Formula, Space group, Case, Theory, Result
CdMnSe2, R-3m, -, PBEsol+DMFT, long-time d-shell moment in the paramagnet (maximum over sites) 3.312 μ_B; instantaneous d-shell moment (maximum over sites) 3.546 μ_B
Ca3SrTe3S, Amm2, -, r2SCAN+D3(BJ)-ATM, mean clamped-ion dielectric constant 5.569; n∞ (orientational average) 2.360
In2PN, P3m1, -, BEEF-vdW, formation energy from the elements 0.10 eV atom⁻¹
L12 Ni3Mn, Pm-3m, "+2% uniaxial strain along [110], other dimensions held", MEAM (force field), energy relative to the unstrained structure 3.748 meV per atom; σ_uniaxial (tensile > 0) 5.151 GPa